Calculated properties

Calculations on hexagonal Mg3Al5 (P63/mmc, no. 194) with r2SCAN yield a 3p-projected electron count per Al site in the occupied bands of 2.6 and an occupied Al 3p band center relative to the Fermi level of -3.50 eV.
With r2SCAN, we obtain for tetragonal Sc5Co4Rh (P4/mmm, no. 123) (remark: metallic, and in good metals electrons carry most of the heat) a Pugh's ratio B/G of 1.63, a longitudinal sound velocity v_L of 5.77 km/s, a shear sound velocity of 3.35 km/s, an average acoustic velocity of 3.72 km/s, a T_D of 442 K and a κ_min of 1.1 W/mK.
With r2SCAN, we obtain for LaYRu4P4 (P4/mmm) a La-site V_zz of -4.67 ×10²¹ V/m², an electric field gradient asymmetry η at the lanthanum nucleus of 0.00, a La quadrupolar coupling constant C_Q (absolute value) of 23.3 MHz, a highest-frequency La NQR line of 4.99 MHz, an Y-site V_zz of -4.12 ×10²¹ V/m² and an electric field gradient asymmetry η at the yttrium nucleus of 0.00.
With r2SCAN, we obtain for tetragonal Pd12PtIn3 (P4/mmm, no. 123) a Bader volume averaged over Pd sites of 15.9 Å3, a Bader volume averaged over Pt sites of 17.2 Å3 and a Bader volume averaged over In sites of 14.4 Å3.
Calculations on monoclinic InVSe3 (P21/m, no. 11) with r2SCAN yield a V quadrupolar coupling constant C_Q (absolute value) of 5.45 MHz and a highest-frequency V NQR line of 1.17 MHz.
Calculations on hexagonal Gd7Pd3 (P63mc, no. 186) with r2SCAN yield an unscreened Drude ħω_p of 1.50 eV, a smallest principal value of unscreened ħω_p of 1.35 eV, an energy of the lowest plasmon mode of 11.94 eV, a plasmonic figure of merit −ε′/ε″ at 633 nm of 0.30, a solar absorptance α_s (opaque) of 44 % and a visible light transmittance of a 10 nm film of 33 %.
Calculations on C7H5FO3 (P21/c) with r2SCAN+rVV10 yield a 2p-projected electron count per F site in the occupied bands of 5.2 and an occupied F 2p band center relative to the valence band maximum of -6.05 eV.
Calculations on Sc3Pd2Zn (P4/mmm) with r2SCAN yield a formation enthalpy of -0.75 eV atom⁻¹.
Calculations on cubic YRh4Ag (F-43m, no. 216) with r2SCAN yield a DOS(E_F) of 1.09 per eV per atom.
Calculations on monoclinic K3Ca2USe6 (C2/m, no. 12) with r2SCAN+rVV10 yield an electron band mass of 6.70 m0.
Calculations on monoclinic Tl2RhF5 (C2/c, no. 15) with r2SCAN yield an electron band mass of 2.30 m0.
Calculations on orthorhombic Y3NiZn3 (Imm2, no. 44) with r2SCAN yield a Bader volume averaged over Y sites of 17.9 Å3, a Bader volume averaged over Ni sites of 20.7 Å3 and a Bader volume averaged over Zn sites of 25.0 Å3.
With r2SCAN, we obtain for orthorhombic Hf3NbRu4 (Pmmm, no. 47) (remark: metallic, and in good metals electrons carry most of the heat) a Pugh's ratio B/G of 2.29, a longitudinal sound velocity v_L of 5.16 km/s, a shear sound velocity of 2.71 km/s, an average acoustic velocity of 3.03 km/s, a T_D of 354 K and a κ_min of 0.91 W/mK.
With r2SCAN, we obtain for hexagonal Nb2VB6 (P6/mmm, no. 191) an ε_2 at 0.5 eV excluding the intraband (Drude) term of 119, an ε_2 at 0.75 eV excluding the intraband (Drude) term of 68, an ε_2 at 1 eV excluding the intraband (Drude) term of 47, an ε_2 at 1.25 eV excluding the intraband (Drude) term of 31, an ε_2 at 1.5 eV excluding the intraband (Drude) term of 23 and an ε_2 at 2 eV excluding the intraband (Drude) term of 17.
Calculations on Zr6WGa2 (P-62m) with r2SCAN yield a W-site V_zz of 6.88 ×10²¹ V/m², an electric field gradient asymmetry η at the tungsten nucleus of 0.00, a Ga-site V_zz of 4.29 ×10²¹ V/m², an electric field gradient asymmetry η at the gallium nucleus of 0.00, a Ga quadrupolar coupling constant C_Q (absolute value) of 17.8 MHz and a highest-frequency Ga NQR line of 8.88 MHz.
With r2SCAN, we obtain for monoclinic CuHgH2F6 (P21/c, no. 14) an abs(m_spin) on Cu (SOC) of 0.77 μ_B.
Calculations on hexagonal HoCo4B (P6/mmm, no. 191) with r2SCAN (remark: 4f levels left out) yield a calculated energy band gap of 0.00 eV.
With r2SCAN+U, we obtain for BaMnV2O8 (P-3) a slope of E_g versus pressure of 51.9 meV/GPa, a calculated change in band gap per unit volumetric strain of -2.04 eV, a calculated volume deformation potential of the minimum direct band gap of -1.56 eV, a volume scaling exponent of the magnetic moment of -0.03 and a K of 39.3 GPa.
With r2SCAN, we obtain for tetragonal ZrCoAs2 (P4/nmm, no. 129) a bulk modulus B_0 of 138 GPa.
Calculations on monoclinic Mn2F7 (C2/c, no. 15) with r2SCAN+U+rVV10 yield a largest local spin moment inside an integration sphere of 2.83 μ_B and a stabilization energy of the best altermagnetic state over the best competing magnetic state of -68 meV per magnetic atom.
Calculations on InTiVCl6 (C2/c) with r2SCAN+U+rVV10 yield a hole effective mass m_h* at 3° to the [101] axis of 4.3 m0 and a hole effective mass at 22 degrees from the crystallographic a direction of 20 m0.
Calculations on tetragonal Hf4AgZn (P4/mmm, no. 123) with r2SCAN yield an average net Bader charge per Ag atom of -1.19 e and an average net Bader charge per Zn atom of -1.16 e.
With r2SCAN, we obtain for triclinic Cr2RuSe4 (P-1, no. 2) an electron effective mass at 8° from [01−1] of 2.5 m0, an effective electron mass at 20° to the a* axis of 5.3 m0 and an electron effective mass at 16° from [1−1−1] of 7.6 m0.
Calculations on triclinic Au3SnSb3 (P-1, no. 2) with r2SCAN+rVV10 yield a Bader volume averaged over Au sites of 25.1 Å3, a Bader volume averaged over Sn sites of 21.8 Å3 and a Bader volume averaged over Sb sites of 27.0 Å3.